With r²SCAN+rVV10, we obtain for a bilayer with tellurium dioxide on top of tin disulfide an E_bind of 13.52 meV/Å², a d_int of 3.123 angstrom and an interfacial dipole step ΔV of -0.03 eV.